Calculated properties

| Crystal | Symmetry | Case | Functional | Result |
|---|---|---|---|---|
| cubic Na3HTe | Pm-3m | temperature: 900, bands: hse06, carriers: holes, doping: 19 | strained cells' levels (r2SCAN, without spin-orbit coupling) | hole deformation potential 2.6 eV |
| YPd2B2C | I4/mmm | - | DFT-r2SCAN | net spin moment 0.00 μB per atom |
| rhombohedral NbDy2LiO6 | R3 | - | HSEsol | crystal density 6.96 g/cc; formation energy with respect to competing phases 73 meV per atom |
| orthorhombic PaO2Br | Cmcm | - | DFT-r2SCAN | computed bandgap 2.66 eV |
| trigonal CoMn2 | P-3m1 | - | DFT-r2SCAN | formation enthalpy -0.05 eV per atom |
| hexagonal BeNaP | P-6m2 | - | DFT-HSE06 | computed bandgap 1.25 eV |
| orthorhombic CdCuKTe2 | Pnma | - | DFT-r2SCAN | formation enthalpy -0.63 eV per atom |
| orthorhombic CuK3O2 | Pnnm | - | r2SCAN+U | formation enthalpy -1.21 eV per atom |